Calculated properties

r²SCAN+rVV10 predicts that C14H19N2O2 [#9] has a net magnetization of 0.03 Bohr magnetons per atom.

r²SCAN+rVV10 gives the francium sodium ytterbium chloride Fr2NaYbCl6 [#225] a net magnetization of 0.00 Bohr magnetons per atom.

r²SCAN predicts that intermetallic Mn2Pd3Zn [#10] has a net magnetization of 0.00 Bohr magnetons per atom.

r²SCAN predicts that intermetallic MnNi5 [#65] has a net magnetization of 1.17 Bohr magnetons per atom.

r²SCAN+rVV10 gives the rubidium lithium neptunium sulfide Rb2LiNp3S8 [#1] a net magnetization of 0.57 Bohr magnetons per atom.

r²SCAN gives intermetallic CrCoNi3 [#11] a net magnetization of 0.64 Bohr magnetons per atom.

r²SCAN+U gives AcV3(BO3)4 [R3] a net magnetization of 0.30 Bohr magnetons per atom.

r²SCAN+U+rVV10 predicts that the potassium silver manganese bromide KAgMnBr4 [#11] has a net magnetization of 0.00 Bohr magnetons per atom.

r²SCAN gives the cobalt platinum germanide CoPt3Ge4 [#6] a net magnetization of 0.00 Bohr magnetons per atom.

r²SCAN+U predicts that the bismuth cobalt palladium oxide Bi2CoPd3O8 [#2] has a net magnetization of 0.00 Bohr magnetons per atom.

r²SCAN gives the scandium gallium antimonide Sc5GaSb2 [#140] a net magnetization of 0.50 Bohr magnetons per atom.

r²SCAN predicts that intermetallic Zr4TiAl3 [#51] has a net magnetization of 0.00 Bohr magnetons per atom.

r²SCAN predicts that Ra3Y2Cu2PtO10 [#12] has a net magnetization of 0.00 Bohr magnetons per atom.

r²SCAN gives the calcium protactinium fluoride CaPaF6 [#225] a net magnetization of 0.12 Bohr magnetons per atom.

r²SCAN predicts that intermetallic CoPt6Ga [#123] has a net magnetization of 0.00 Bohr magnetons per atom.

r²SCAN+rVV10 predicts that the francium copper protactinium selenide FrCuPaSe3 [#63] has a net magnetization of 0.00 Bohr magnetons per atom.

r²SCAN predicts that intermetallic Sc11Ir4Sn9 [#65] has a net magnetization of 0.00 Bohr magnetons per atom.

r²SCAN+U gives K3Pu2O5F2 [P-1] a net magnetization of 0.00 Bohr magnetons per atom.

r²SCAN predicts that ScRu2In [P4/mmm] has a net magnetization of 0.14 Bohr magnetons per atom.

r²SCAN predicts that the sodium strontium zinc fluoride NaSrZn2F8 [#82] has a net magnetization of 0.08 Bohr magnetons per atom.

r²SCAN predicts that the potassium tantalum fluoride K2TaF6 [#136] has a net magnetization of 0.11 Bohr magnetons per atom.

r²SCAN gives the manganese cobalt germanide MnCoGe [#46] a net magnetization of 1.45 Bohr magnetons per atom. When MnCoGe (TiNiSi type, Pnma) is measured, the saturation moment per atom is 1.38 μB (approximate).

r²SCAN predicts that the iron molybdenum sulfide FeMo2S4 [#15] has a net magnetization of 0.00 Bohr magnetons per atom.

r²SCAN predicts that the europium scandium tin oxide Eu2Sc2Sn2O [#139] has a net magnetization of 1.99 Bohr magnetons per atom.

r²SCAN+rVV10 gives the rubidium americium telluride RbAmTe2 [#194] a net magnetization of 0.00 Bohr magnetons per atom.

r²SCAN predicts that Cs2TeF7 [#15] has a net magnetization of 0.00 Bohr magnetons per atom.

r²SCAN+rVV10 predicts that the iron technetium oxide FeTc2O8 [#12] has a net magnetization of 0.36 Bohr magnetons per atom.

r²SCAN gives the lithium gallium rhodium oxide Li4GaRhO6 [#5] a net magnetization of 0.17 Bohr magnetons per atom.

r²SCAN predicts that the cobalt titanium selenide CoTi5Se10 [#2] has a net magnetization of 0.00 Bohr magnetons per atom.

r²SCAN predicts that intermetallic TiV2Ga [#63] has a net magnetization of 0.00 Bohr magnetons per atom.

r²SCAN predicts that the yttrium nickel germanide Y6Ni2Ge [#71] has a net magnetization of 0.02 Bohr magnetons per atom.

r²SCAN+U predicts that the radium europium nickel oxide RaEu2NiO5 [#71] has a net magnetization of 0.00 Bohr magnetons per atom.